LDA+U gives N on the O site (site 3 of 3) in CrO₃ in Ama2, no. 40 (1/24 substitution) a cell spin magnetic moment of 1 μ_B and a max. atomic spin moment ms of 0.631 μ_B. DFT-PBE gives K on the Sr site in Sr₂NiTeO₆ in I4/m, no. 87 (1/10 substitution) (remark: not the ground state; doubtful: the moment doesn't fit the electron count, so bands are partly filled on this k-mesh) a cell spin magnetic moment of 10.76 μ_B and a max. atomic spin moment ms of 1.594 μ_B.